Calculated properties

With AM05, we obtain for a neutral oxygen interstitial in Pt3Si2Sr (space group No. 194) (supercell size: 36 atoms) (remark: doubtful) a density of states within about 0.4 eV of the Fermi level of 0.424 states/eV per atom.